DFT results

| Formula | Case | Theory | Remark | Result |
|---|---|---|---|---|
| (101̄0) surface of AlN, otherwise clean | reaction GaCl2* + H* → GaCl* + HCl(g) (elimination from an adsorbed fragment; the group's Cl leaves with the other site's H) at two bonded surface atoms (Al-H and N-GaCl2), 1.23 nm² cell | r2SCAN+rVV10 | the surface rearranged as it relaxed | μ_after − μ_before for the surface in this step (per cell, outward component, without any gaseous product) 0.01 e Å |
| Si0.5Ge0.5(100)-(2×1), with one H on each dimer atom | etch step (*Si)Ge(OH)3 + H2O(g) + H2O(g) → *SiH + Ge(OH)4(g) + H2O(g) (H2O breaking the last Ge-Si back bond, with a second H2O as the proton's relay; once the site has reacted with 2 H2O), at the Ge that starts bonded to O at 1.78, O at 1.79, O at 1.80 and Si at 2.40 Å, whose 2.40 Å bond breaks, 1.22 nm² cell | r2SCAN+rVV10 | may include the relief of strain in an etched pit; one random arrangement of the alloy | outward dipole difference per cell, μ_final − μ_initial, between the surfaces after and before the step, with any gaseous product desorbed -0.04 e Å |
| (2×1)-reconstructed Si(100) surface with each dimer atom capped by a single Cl | etch step (*Si)2(*SiCl)SiCl + ClF(g) → (*Si)2SiClF + *SiCl2 (ClF breaking the Si-Si dimer bond), 1.18 nm² cell | r2SCAN+rVV10 | the molecule's second half may instead land elsewhere or escape | outward supercell dipole with surface-bound products minus that of the starting surface 0.01 e Å |
| Ge(111), with one H on each top Ge atom | etch step (*Ge)2GeBr2 + HBr(g) → (*Ge)GeBr3 + *GeH (HBr breaking the Ge-Ge back bond; once the site has reacted with 1 HBr), 1.25 nm² cell | r2SCAN+rVV10 | - | μ⊥(TS) − μ⊥(initial surface) per cell, positive toward the vacuum -0.29 e Å; Hirshfeld partial charge on the reacting bromine in the transition state -0.20 e; Hirshfeld partial charge on the reacting hydrogen in the transition state -0.04 e; outward supercell dipole with surface-bound products minus that of the starting surface -0.14 e Å |
| amorphous SiO₂ terminated with free OH groups at 1.4 per nm² | etch step (*O)3SiF + HF(g) + H2O(g) → (*O)2SiF2 + *OH + H2O(g) (HF breaking the Si-O back bond, with H2O as the proton's relay), at the Si that starts bonded to F at 1.58, O at 1.63, O at 1.63 and O at 1.65 Å, whose 1.65 Å bond breaks, 1.45 nm² cell | r2SCAN+rVV10 | one patch of a glass that a learned potential made; one site of one small amorphous model; other bonds change too; the saddle covers only part of the step; the surface is metastable, as it has a lower form | μ⊥(TS) − μ⊥(initial surface) per cell, positive toward the vacuum 0.22 e Å |
| bare amorphous Al2O3 | etch step CF4(g) → CF3 (on 1 Al and 1 O) + F (on 1 Al) (CF4 breaking its C-F bond), 1.11 nm² cell | r2SCAN+rVV10 | one patch of a glass that a learned potential made | outward supercell dipole with surface-bound products minus that of the starting surface -0.16 e Å |
| hydroxylated bixbyite In₂O₃(111) with 3.4 bridging OH per nm² | etch step *In + *OH + HF(g) + H2O(g) → *In-F + H2O(g) + H2O(g) (HF turning OH into H2O, with H2O as the proton's relay), 1.78 nm² cell | r2SCAN+rVV10 | - | outward dipole difference per cell, μ_final − μ_initial, between the surfaces after and before the step, with any gaseous product desorbed -0.24 e Å |
| fluorinated monoclinic ZrO₂(1̄11) carrying 18.0 F per square nanometre | etch step HCl(g) → Cl (on 1 Zr) + H (on 1 O), with the surface's Zr-F, Zr-F and Zr-F formed, and F-Zr, Zr-F and Zr-F parted (HCl splitting its H-Cl bond, starting over Zr and O), 1.33 nm² cell | r2SCAN+rVV10 | the saddle covers only a later part of the step; the surface is metastable, as it has a lower form | μ⊥(TS) − μ⊥(initial surface) per cell, positive toward the vacuum -0.18 e Å |
| hydroxylated rutile SnO2(110), with 4.7 terminal OH and 4.7 bridging OH per nm² | etch step *Sn + *OH + HBr(g) → *Sn-Br + H2O(g) (HBr turning OH into H2O), 1.29 nm² cell | r2SCAN+rVV10 | sensitive to the slab's thickness; the saddle covers only a later part of the step | μ⊥(TS) − μ⊥(initial surface) per cell, positive toward the vacuum -0.24 e Å |
| (110) surface of AlAs, otherwise clean | reaction AsH3(g) + Cl* → AsH2* + HCl(g) (exchange with a surface group; the molecule's H atom bonds to the surface group's Cl atom, and the rest of the molecule stays on the surface) at a surface Al atom, a neighbouring As bears H, 1.36 nm² cell | r2SCAN+rVV10 | - | μ_after − μ_before for the surface in this step (per cell, outward component, without any gaseous product) 0.05 e Å |